First-principles data

[HSE06 on r²SCAN geometries] amorphous InGaZnO4, O atom (bonded to 1 In and 3 Ga; 3.15 Å from the defect) at an O vacancy (charge 0; the missing O was bonded to 2 Ga and 1 Zn; nearest metals Ga at 1.6 Å, Zn at 1.6 Å, Ga at 1.7 Å, Zn at 3.1 Å and In at 3.3 Å) (remark: such values missed their lab check; a learned potential made the glass): quadrupole coupling C_Q of ¹⁷O = 3.02 MHz
[LAK on r²SCAN geometries] amorphous In-Ga-Zn oxide (In:Ga:Zn = 2:1:1), O atom (bonded to 3 In; 2.76 Å from the defect) at interstitial H (charge -1; as a hydroxyl; nearest metals In at 2.6 Å, Zn at 2.6 Å, In at 2.6 Å, In at 2.6 Å and Zn at 2.7 Å) (remark: such values missed their lab check; a learned potential made the glass; it may ionize in a larger cell; metals trap two of the electrons, and in HSE06 such forms are almost never as stable as charge +1): quadrupole coupling C_Q of ¹⁷O = 5.60 MHz